Simulation summary

Ba2MnO4(001) (Pnma), slab: large / RPBE (remark: relaxed again into space group P2_1/c, with a volume 10% larger than its try's) / sulfur adsorption energy calculated with the RPBE functional -0.62 eV
ScCo3Zn9 (C2/m) / r2SCAN (remark: the magnetic order is undecided) / net magnetic moment μ 0.32 μB/atom